| compound | functional | remark | thermodynamic threshold energy at 0 K [eV] |
|---|---|---|---|
| loss of Br⁻ from LaCl2Br on gas-phase electron attachment to leave neutral LaCl2 | CCSD(T)//ωB97X-D3(BJ) | not checked against measurements | 1.38 |
| dissociative electron attachment to gas-phase Co(CO)(NO)(OH2) producing Co(CO)(NO)⁻ and H2O | ωB97M-V//ωB97X-D3(BJ) | not checked against measurements; spin-contaminated | -0.76 |
| gas-phase dissociative ionization e⁻ + MoCl3(OMe) → MoCl3 + OCH3⁺ (rearranged) + 2 e⁻ | PBE0-D3(BJ)//ωB97X-D3(BJ) | not checked against measurements | 10.52 |
| the gas-phase dissociative electron attachment e⁻ + MoFCl3 → MoFCl2 + Cl⁻ | B2GP-PLYP-D3(BJ)//ωB97X-D3(BJ) | not checked against measurements | -0.08 |
| F⁺ fragment ion production via e⁻ + BiF2 → BiF + F⁺ + 2e⁻ in the gas phase | r2SCAN-D4//ωB97X-D3(BJ) | not checked against measurements | 21.37 |
| the gas-phase dissociative ionization e⁻ + BH(CO) → B(CO) + H⁺ + 2 e⁻ | PBE0-D3(BJ)//ωB97X-D3(BJ) | not checked against measurements | 17.96 |
| formation of the CBrI2⁺/Br⁻ ion pair in electron collisions with free CBr2I2 molecules | B2GP-PLYP-D3(BJ)//ωB97X-D3(BJ) | not checked against measurements | 6.44 |
| formation of the RuOF2⁺/O⁻ ion pair in electron collisions with free RuO2F2 molecules | ωB97M-V//ωB97X-D3(BJ) | not checked against measurements; unsure, as CCSD(T) disagrees; a ground state's spin is unsure | 12.61 |
| gas-phase ion-pair formation e⁻ + GeMe3Cl → GeMe2Cl⁺ + CH3⁻ + e⁻ | CCSD(T)//ωB97X-D3(BJ) | not checked against measurements | 10.35 |
| TaO2⁺ formation from gas-phase TaO2Cl (e⁻ + TaO2Cl → TaO2⁺ + Cl + 2e⁻) | B2GP-PLYP-D3(BJ)//ωB97X-D3(BJ) | not checked against measurements | 13.12 |
| the gas-phase dissociative ionization e⁻ + Hf(NMe2) → Hf + NMe2⁺ + 2 e⁻ | ωB97M-V//ωB97X-D3(BJ) | not checked against measurements; an atom's spin-orbit lowering may be too small; a ground state's spin is unsure; the ion is taken intact, though it has a lower isomer | 12.69 |
| Cl⁺ fragment ion production via e⁻ + SeCl(NH2) → Se(NH2) + Cl⁺ + 2e⁻ in the gas phase | CCSD(T)//ωB97X-D3(BJ) | not checked against measurements | 15.44 |